{"compound": "monoclinic zirconium(IV) oxide", "system": "O monovacancy adjacent to Zr-site Al (V_O–Al_Zr), charge +2, spin 1/2, on the O site with 3 Zr at a mean 2.09 Å, about C1 symmetry, nucleus: Zr with 7 O at 2.04 to 2.28 Å, 4.73 Å from the atom with the most spin", "method": "PBEsol on HSE06 geometries", "remark": "the isotropic part lacks core polarization", "axial hyperfine parameter b of ⁹¹Zr (defined by A∥ = a + 2b) [MHz]": -1.82}